Simulation summary

Task: estimate the r2SCAN molecular dynamics result for a lattice Si atom given an initial recoil energy in disilicon dinitride oxide (sinoite, lattice a > b > c, PKA coordinated by 3 N + 1 O, 200 atoms, T = 0 K, launched ≈3° off [001], 12° off the direction to a bonded neighbour, its line missing the Si atom 4.8 Å ahead by 0.2 Å) (remark: this method missed its lab check in oxides; from the kinematics of one head-on collision with a free atom).
Answer: lowest Xe ion impact energy that can deliver the threshold recoil for any residual damage 37.2 eV and electron beam energy threshold for any lasting displacement damage 226 keV

Q: What does r2SCAN molecular dynamics give for a lattice O atom given an initial recoil energy in hafnium(IV) oxide (monoclinic baddeleyite, a < b < c, β = 99°, PKA site CN = 3 (Hf), N = 192 atoms, T = 0 K, recoil angle ≈ 3° to [010] and 40° to a bonded neighbor's direction, O atom 2.5 Å ahead at impact parameter 1.2 Å) (remark: this method missed its lab check in oxides; from the kinematics of one head-on collision with a free atom)?
A: The lowest Xe ion impact energy that can deliver the threshold recoil for any residual damage is 55.8 eV and the electron beam energy threshold for any lasting displacement damage is 139 keV.

Task: estimate the r2SCAN molecular dynamics result for a lattice Al atom given an initial recoil energy in aluminium trifluoride (α-AlF3 structure, struck atom bonded to 6 F, 176-atom cell, T = 0 K, recoil along [-0.28 1 -0.72 -0.28] (four-index hexagonal axes), 24° off the nearest bond vector, passing 0.8 Å from the F atom 1.6 Å ahead) (remark: not checked against measurements; a lower window of damage may have been missed; from the kinematics of one head-on collision with a free atom).
Answer: lowest Xe ion impact energy that can deliver the threshold recoil for any residual damage 125 eV and electron beam energy threshold for any lasting displacement damage 562 keV